Formula; Space group; Case; Functional; Remark; Result
WTiO4; P2/c; -; MACE-MPA-0 (machine-learned potential); doubtful: it relaxed to a cell whose proportions differ from the given one's by over 8%; "VRH shear modulus G 64.10 GPa; E_VRH 173.6 GPa; ν_VRH 0.354; aggregate compressional wave velocity VP 6.282 km s⁻¹; S-wave velocity of the polycrystalline material 2.985 km s⁻¹; Debye temperature from elastic constants 444.5 K"
B₂NP(112̄0) slab; R3m; 7.2 Å thick film; DFT-LDA; -; ionization potential (IP) 5.22 eV